DFT results

Q: What does MACE-MPA-0 (machine-learned potential) give for RhCu5Al6 (Pmmm)?
A: The lowest optical phonon at the zone centre (negative if imaginary) is 69.46 cm⁻¹.

Task: estimate the PET-MAD-S 1.6 (machine-learned potential) result for Hf2CN (P-3m1).
Answer: lowest optical phonon at the zone centre (negative if imaginary) 126.2 cm⁻¹

Task: estimate the DFT (PBEsol) result for GeTiO4 (P-4m2) (at the lattice parameters of GeSnO4).
Answer: lowest optical phonon at the zone centre (negative if imaginary) 116.0 cm⁻¹ and mean electronic relative permittivity 6.671

Task: estimate the BLYP result for MgSiO3 ilmenite (biaxial ε∥ = +3%, (0001) plane).
Answer: lowest optical phonon at the zone centre (negative if imaginary) 242.1 cm⁻¹

Task: estimate the DFT (PBEsol) result for Cd2AsCl (R3m).
Answer: lowest optical phonon at the zone centre (negative if imaginary) 28.11 cm⁻¹

Task: estimate the DFT (PBEsol) result for BaFCl (P4/nmm) (biaxial ε∥ = -1%, (100) plane).
Answer: lowest optical phonon at the zone centre (negative if imaginary) 81.10 cm⁻¹, mean electronic relative permittivity 3.092 and long-wavelength refractive index (mean over directions) 1.758
As measured, unstrained BaFCl (tetragonal, P4/nmm) has a refractive index of 1.64 (single value).

Q: What does DFT (PBE) give for a sheet of GaTe (+3% biaxial strain in its plane)?
A: The lowest optical phonon at the zone centre (negative if imaginary) is 45.82 cm⁻¹.

Q: What does DFT (PBEsol) give for CoNiAl2 (P4/mmm) (at a pressure of 1.5 GPa)?
A: The lowest optical phonon at the zone centre (negative if imaginary) is 189.9 cm⁻¹.